- Tl + Tl system (two neutral atoms in free space), lowest-lying state found, central collision (b = 0), energy in the centre-of-mass frame: scalar-relativistic CCSD(T) (remark: not checked against measurements) r$_{min}$(E = 300 eV) 1.076 Å
- single gas-phase pair of neutral Zn and Sb atoms, lowest-lying state found, central collision (b = 0), energy in the centre-of-mass frame: scalar-relativistic ωB97M-V (remark: not checked against measurements) r$_{min}$(E = 1000 eV) 0.636 Å, r$_{min}$(E = 3000 eV) 0.4573 Å
- single gas-phase pair of neutral Zr and I atoms, lowest-lying state found, central collision (b = 0), energy in the centre-of-mass frame: scalar-relativistic CCSD(T) (remark: not checked against measurements; less sure, as one determinant describes the pair poorly) r$_{min}$(E = 1 eV) 2.065 Å, r$_{min}$(E = 3 eV) 1.984 Å, r$_{min}$(E = 10 eV) 1.810 Å, r$_{min}$(E = 100 eV) 1.258 Å
- single gas-phase pair of neutral Al and Co atoms, lowest-lying state found, central collision (b = 0), energy in the centre-of-mass frame: scalar-relativistic CCSD(T) (remark: not checked against measurements; less sure, as one determinant describes the pair poorly) r$_{min}$(E = 1 eV) 1.725 Å, r$_{min}$(E = 30 eV) 1.119 Å
- single gas-phase pair of neutral Cl and Sb atoms, lowest-lying state found, central collision (b = 0), energy in the centre-of-mass frame: scalar-relativistic CCSD(T) (remark: not checked against measurements) r$_{min}$(E = 1 eV) 1.840 Å, r$_{min}$(E = 3 eV) 1.764 Å, r$_{min}$(E = 10 eV) 1.606 Å, r$_{min}$(E = 30 eV) 1.392 Å, r$_{min}$(E = 100 eV) 1.098 Å, r$_{min}$(E = 300 eV) 0.829 Å
- an isolated pair of neutral Cu and As atoms, lowest electronic state found, head-on collision, by centre-of-mass energy: scalar-relativistic r2SCAN (remark: not checked against measurements) r$_{min}$(E = 1 eV) 1.678 Å, r$_{min}$(E = 3 eV) 1.597 Å, r$_{min}$(E = 10 eV) 1.435 Å, r$_{min}$(E = 30 eV) 1.234 Å, r$_{min}$(E = 100 eV) 0.996 Å, r$_{min}$(E = 300 eV) 0.791 Å
- single gas-phase pair of neutral He and Hf atoms, lowest-lying state found, central collision (b = 0), energy in the centre-of-mass frame: scalar-relativistic LDA (remark: not checked against measurements; lacks spin-orbit coupling, which matters here) r$_{min}$(E = 1 eV) 1.599 Å, r$_{min}$(E = 3 eV) 1.396 Å, r$_{min}$(E = 10 eV) 1.155 Å, r$_{min}$(E = 30 eV) 0.915 Å, r$_{min}$(E = 100 eV) 0.660 Å
- an isolated pair of neutral Mo and Re atoms, lowest electronic state found, head-on collision, by centre-of-mass energy: scalar-relativistic Hartree-Fock (remark: not checked against measurements) r$_{min}$(E = 300 eV) 0.945 Å, r$_{min}$(E = 1000 eV) 0.715 Å, r$_{min}$(E = 3000 eV) 0.526 Å